DFT results

B$_2$AsP (P$\bar{4}$m2) was studied in r²SCAN+D3(BJ), where its cell volume per atom equals 12.5 Å3/atom.
Within LDA+U, V$_2$SnSrO$_8$ (P$\bar{3}$m1) is found to have a mean high-frequency relative permittivity of 3.674, a mean long-wavelength refractive index of 1.917 and a double refraction (n$_e$ − n$_o$) of -0.062.
Within PET-MAD-S 1.6 (machine-learned potential), AlB$_2$N$_3$ (Cmc2$_1$) (at 4 GPa) is found to have a cell volume per atom of 7.1 Å3/atom.
CuLu$_2$La (P4mm) was studied in HSE12s, where its computed band gap equals 0.00 eV.
SrTaN2 (R-3m) (on the lattice of CaTaN2) was studied in DFT-r2SCAN, where its lowest ω$_{opt}$(Γ) (< 0 if imaginary) equals 140.8 cm^-1.
Mg3TeS2 (Cmc21) was studied in DFT-PBEsol, where its aggregate shear-wave velocity V$_S$ equals 2.289 km s⁻¹ and its elastic Debye temperature θ$_D$ equals 260.4 K.
Within DFT-r2SCAN, Ta3MoGa2C2 (P3m1) is found to have a heat of formation of -0.49 eV/atom.
Within DFT-HSE06, In2SnTe5 (P1) is found to have a heat of formation of -0.27 eV/atom.
In5SnBi3Te (P1) was studied in DFT-r2SCAN, where its cell volume per atom equals 37.8 Å3/atom.
Within DFT-PBEsol, Al$_4$N$_3$P (P3m1) (at 3 GPa) is found to have a cell volume per atom of 12.2 Å3/atom.
Within DFT-PBEsol, MgCd4Te5 (I-4m2) is found to have a computed smallest direct gap of 0.936 eV.
Within DFT-r2SCAN, HfNb$_8$ (I4/mmm) is found to have a DOS within ~0.2 eV of E$_F$ of 1.417 states/eV per atom.
MgCd$_6$S$_7$ (R3m) was studied in rev-vdW-DF2, where its heat of formation equals -0.85 eV/atom.
Zn$_3$CdSe$_2$STe (Cm) was studied in DFT-HSE06, where its cell volume per atom equals 25.1 Å3/atom.
Within MS-PBEl, AlPt$_5$Ge (P4/mmm) is found to have a DOS within ~0.2 eV of E$_F$ of 0.430 states/eV per atom.
WNb (Cmmm) was studied in LAK, where its cell volume per atom equals 17.4 Å3/atom.